DFT results

ordered Si0.5Ge0.5 (Cm, #8), neutral silicon vacancy (site 2 of 6), supercell size: 36 atoms, chemical potential limit: Ge-rich
functional: PBEsol
remark: doubtful: it includes the strain energy of another functional's geometry
formation energy E_f: 2.95 eV

Sn2GeSiO8 (C2, #5), neutral interstitial germanium, 24-site supercell, all Δμ = 0 relative to the elemental phases
functional: PBE+D3
formation energy E_f: 0.70 eV

rock-salt CdS (Fm-3m), neutral Cd interstitial, 32-atom cell, S-rich
functional: PBE+D3(BJ)
remark: doubtful: it includes the strain energy of another functional's geometry
formation energy E_f: 3.25 eV

CdCl2-type cadmium bromide, neutral oxygen in an interstitial position, supercell size: 36 atoms, chemical potential limit: Br-rich
functional: PBE+D3(BJ)
formation energy E_f: 0.62 eV

TiHfSr2O6 (I4/m, #87), neutral hafnium vacancy, 40-site supercell, all Δμ = 0 relative to the elemental phases
functional: SCAN
remark: doubtful: it includes the strain energy of another functional's geometry
formation energy E_f: 17.41 eV

Ga2InSc3N6 (Cm, #8), neutral scandium vacancy (site 2 of 3), 24-site supercell, all Δμ = 0 relative to the elemental phases
functional: PBEsol
remark: doubtful
formation energy E_f: 8.74 eV

W3TaSi8 (P4/mmm, #123), neutral oxygen in an interstitial position, 24-site supercell, all Δμ = 0 relative to the elemental phases
functional: PBEsol
formation energy E_f: 0.52 eV

ordered AlP0.2As0.8 (R3m, #160), neutral phosphorus antisite on the arsenic site (site 3 of 4), 40-site supercell, all Δμ = 0 relative to the elemental phases
functional: SCAN
remark: doubtful: it includes the strain energy of another functional's geometry
formation energy E_f: -0.25 eV

PtSn2S3Se3, neutral selenium vacancy (site 1 of 3) in a sheet, 27-site supercell, all Δμ = 0 relative to the elemental phases
functional: PBEsol
remark: doubtful: it includes the strain energy of another functional's geometry
formation energy E_f: 1.81 eV

half-Heusler CoTiAs, neutral titanium vacancy, 24-site supercell, all Δμ = 0 relative to the elemental phases
functional: PET-OMat-S (machine-learned potential)
formation energy E_f: 3.52 eV

ordered In0.5Al0.5N (Pmn21, #31), neutral aluminum antisite on the indium site, 32-site supercell, all Δμ = 0 relative to the elemental phases
functional: RPBE
remark: doubtful: it includes the strain energy of another functional's geometry
formation energy E_f: -3.02 eV

BiHg2Li (Fm-3m, #225), neutral lithium vacancy, 32-site supercell, all Δμ = 0 relative to the elemental phases
functional: PET-MAD-S 1.6 (machine-learned potential)
formation energy E_f: 0.84 eV

sinoite (disilicon dinitride oxide), neutral lithium in an interstitial position, 30-site supercell, all Δμ = 0 relative to the elemental phases
functional: SevenNet-l3i5 (machine-learned potential)
formation energy E_f: -0.10 eV

famatinite Cu3SbS4 (I-42m), neutral Cu-on-S antisite, 32-atom cell, from the pure elements
functional: r2SCAN
formation energy E_f: 2.02 eV

CaRh2 (Fd-3m), neutral Rh vacancy, 24-atom cell, Ca-rich
functional: PBEsol
remark: doubtful: it includes the strain energy of another functional's geometry
formation energy E_f: 0.95 eV

barium aluminum niobate (Ba2AlNbO6) (P4/mmm, #123), neutral oxygen vacancy (next to 2 Nb), 30-site supercell, all Δμ = 0 relative to the elemental phases
functional: PBE
formation energy E_f: 5.53 eV

SnAl3 (I4/mmm, #139), neutral aluminum vacancy (site 1 of 2), supercell size: 32 atoms, chemical potential limit: Al-rich
functional: PET-MAD-S 1.6 (machine-learned potential)
formation energy E_f: -0.16 eV

Ti5CP4 (C2/m, #12), neutral phosphorus vacancy (site 1 of 2), 30-site supercell, all Δμ = 0 relative to the elemental phases
functional: optB88-vdW
remark: doubtful: it includes the strain energy of another functional's geometry
formation energy E_f: 1.65 eV

YNbB4 (Pmmm), neutral Nb vacancy, 24-atom cell, from the pure elements
functional: PBE
remark: doubtful: it includes the strain energy of another functional's geometry
formation energy E_f: 5.00 eV

W3Nb2 (I4/mmm, #139), neutral tungsten vacancy (next to 8 W), supercell size: 25 atoms, chemical potential limit: W-rich
functional: r2SCAN
formation energy E_f: 4.78 eV

GaNi3Mg2 (R-3m, #166), neutral gallium vacancy, 24-site supercell, all Δμ = 0 relative to the elemental phases
functional: vdW-DF-cx
remark: doubtful: it includes the strain energy of another functional's geometry
formation energy E_f: 2.71 eV

gallium antimonide (GaSb), neutral lithium in an interstitial position, supercell size: 32 atoms, chemical potential limit: Ga-rich
functional: PBEsol
remark: doubtful: it includes the strain energy of another functional's geometry
formation energy E_f: -0.57 eV

Sn5SiGe6 (P31m, #157), neutral germanium vacancy (site 1 of 3), 36-site supercell, all Δμ = 0 relative to the elemental phases
functional: r2SCAN
formation energy E_f: 2.16 eV

dhcp Al (P63/mmc), neutral Al interstitial, 36-atom cell, from the pure elements
functional: PBEsol
remark: doubtful
formation energy E_f: 3.13 eV